Computed values

## monoclinic NiPS3 (No. 12), neutral C(i), supercell size: 30 atoms
DFT-LDA results
remark: doubtful: the moment doesn't fit the electron count, so bands are partly filled on this k-mesh
cell spin magnetic moment: 0.611 μB
highest spin magnetic moment among all atomic sites: 0.857 μB